{"formula": "Sn6Ge3Si5", "sg": "R3m", "xc": "PET-OMAD-S (machine-learned potential)", "formation energy from the elements [eV atom⁻¹]": 0.12}
{"formula": "tetragonal SrPtCuGe2", "sg": "I-4m2", "xc": "MACE-MPA-0 (machine-learned potential)", "isotropic shear modulus μ (Hill approximation) [GPa]": 22.86, "VRH-averaged elastic modulus E [GPa]": 62.02, "elastic constant C11 [GPa]": 128.6, "elastic constant C12 [GPa]": 24.70, "elastic constant C13 [GPa]": 60.58, "elastic constant C33 [GPa]": 100.1}